Calculated properties

[DFT (r2SCAN)] amorphous Al0.6Si0.4N1.13 on Si (remark: a learned potential made the glass; this method failed its lab check): insulator density = 2.848 g/cm³, insulator's optical permittivity = 4.014
[DFT (r2SCAN)] film of Hf₀.₈Al₀.₂O₁.₉ on 1L WSe₂ (remark: a learned potential made the glass; this method failed its lab check): insulator density = 7.823 g/cm³, insulator's optical permittivity = 3.777
[DFT (r2SCAN)] film of SiO₁.₂₂N₀.₅₂ on Ga₂AsSb (remark: a learned potential made the glass; this method failed its lab check): insulator density = 2.412 g/cm³, insulator's optical permittivity = 2.592
[DFT (r2SCAN)] film of Zr₀.₈Be₀.₂O₁.₈ on GaN (remark: a learned potential made the glass): insulator density = 5.064 g/cm³, insulator's optical permittivity = 4.366
[DFT (r2SCAN)] film of Mg₀.₆Ti₀.₄O₁.₄ on GaAs (remark: a learned potential made the glass; this method failed its lab check): insulator density = 3.265 g/cm³, insulator's optical permittivity = 3.624
[DFT (r2SCAN)] film of B₀.₆Ba₀.₄O₁.₁₁N₀.₁₂ on Si (remark: a learned potential made the glass; this method failed its lab check): insulator density = 3.547 g/cm³, insulator's optical permittivity = 2.605
[DFT (r2SCAN)] film of Hf₀.₉Si₀.₁O₁.₄₅N₀.₃₆ on Si (remark: a learned potential made the glass; this method failed its lab check): insulator density = 8.621 g/cm³, insulator's optical permittivity = 4.450
[DFT (r2SCAN)] film of B₂Hf₂O₇ on GaP (remark: a learned potential made the glass; this method failed its lab check): insulator density = 5.603 g/cm³, insulator's optical permittivity = 3.046
[DFT (r2SCAN)] amorphous Al2Zn2O5 on GaN (remark: a learned potential made the glass): insulator density = 3.774 g/cm³, insulator's optical permittivity = 2.977
[DFT (r2SCAN)] film of Si₀.₆Sr₀.₄O₁.₆ on 4H-SiC (remark: a learned potential made the glass): insulator density = 3.243 g/cm³, insulator's optical permittivity = 2.508
[DFT (r2SCAN)] film of Ho₀.₈Mg₀.₂O₁.₄ on InGaP₂ (remark: a learned potential made the glass; this method failed its lab check): insulator density = 7.789 g/cm³, insulator's optical permittivity = 3.687
[DFT (r2SCAN)] amorphous Y0.8Zr0.2O1.6 on 4H-SiC (remark: a learned potential made the glass): insulator density = 5.006 g/cm³, insulator's optical permittivity = 3.880
[DFT (r2SCAN)] amorphous Si3N4 on InAs (remark: a learned potential made the glass; this method failed its lab check): insulator density = 2.773 g/cm³, insulator's optical permittivity = 3.871
[DFT (r2SCAN)] film of ZrO₂ on GaN (remark: a learned potential made the glass): insulator density = 5.262 g/cm³, insulator's optical permittivity = 4.525
[DFT (r2SCAN)] film of Zr₀.₇La₀.₃O₁.₈₅ on 1L MoS₂ (remark: a learned potential made the glass; this method failed its lab check): insulator density = 5.411 g/cm³, insulator's optical permittivity = 4.270
[DFT (r2SCAN)] film of Tm₀.₉Ta₀.₁O₁.₆ on GaN (remark: a learned potential made the glass): insulator density = 8.901 g/cm³, insulator's optical permittivity = 3.773
[DFT (r2SCAN)] film of Ti₀.₅Y₀.₅O₁.₂₇N₀.₃₂ on 1L MoS₂ (remark: a learned potential made the glass; this method failed its lab check): insulator density = 4.466 g/cm³, insulator's optical permittivity = 4.835
[DFT (r2SCAN)] film of Ga₂Ti₂O₇ on 1L WS₂ (remark: a learned potential made the glass; this method failed its lab check): insulator density = 3.992 g/cm³, insulator's optical permittivity = 3.950
[DFT (r2SCAN)] film of AlSmO₃ on GaN (remark: a learned potential made the glass): insulator density = 5.323 g/cm³, insulator's optical permittivity = 3.332
[DFT (r2SCAN)] amorphous Mg1O0.73N0.18 on monolayer WSe2 (remark: a learned potential made the glass; this method failed its lab check): insulator density = 2.819 g/cm³, insulator's optical permittivity = 3.378
[DFT (r2SCAN)] film of Al₀.₅Ti₀.₅O₁.₅N₀.₁₇ on GaN (remark: a learned potential made the glass): insulator density = 3.185 g/cm³, insulator's optical permittivity = 3.924
[DFT (r2SCAN)] film of Ge₀.₉Ta₀.₁O₂.₀₅ on GaN (remark: a learned potential made the glass): insulator density = 3.858 g/cm³, insulator's optical permittivity = 2.632
[DFT (r2SCAN)] film of Hf₀.₆Ge₀.₄O₂ on 4H-SiC (remark: a learned potential made the glass): insulator density = 6.587 g/cm³, insulator's optical permittivity = 3.379
[DFT (r2SCAN)] amorphous In0.6Hf0.4O1.7 on GaN (remark: a learned potential made the glass): insulator density = 7.683 g/cm³, insulator's optical permittivity = 4.185
[DFT (r2SCAN)] film of Zr₀.₉Be₀.₁O₁.₉ on GaN (remark: a learned potential made the glass): insulator density = 5.155 g/cm³, insulator's optical permittivity = 4.411
[DFT (r2SCAN)] film of Pr₀.₈Be₀.₂O₀.₈₅N₀.₃₇ on GaN (remark: a learned potential made the glass): insulator density = 5.993 g/cm³, insulator's optical permittivity = 4.992
[DFT (r2SCAN)] amorphous P2O5 on monolayer MoS2 (remark: a learned potential made the glass; this method failed its lab check): insulator density = 1.923 g/cm³, insulator's optical permittivity = 1.993
[DFT (r2SCAN)] film of Ta₀.₉La₀.₁O₂.₄ on GaN (remark: a learned potential made the glass): insulator density = 7.070 g/cm³, insulator's optical permittivity = 4.065
[DFT (r2SCAN)] amorphous Si0.7La0.3O1.85 on GaN (remark: a learned potential made the glass): insulator density = 3.564 g/cm³, insulator's optical permittivity = 2.716
[DFT (r2SCAN)] film of Ta₀.₉La₀.₁O₂.₄ on 4H-SiC (remark: a learned potential made the glass): insulator density = 7.070 g/cm³, insulator's optical permittivity = 4.065
[DFT (r2SCAN)] amorphous In0.6Nb0.4O1.9 on 4H-SiC (remark: a learned potential made the glass): insulator density = 5.500 g/cm³, insulator's optical permittivity = 4.166
[DFT (r2SCAN)] film of HfSiO₄ on Si (remark: a learned potential made the glass; this method failed its lab check): insulator density = 5.170 g/cm³, insulator's optical permittivity = 2.932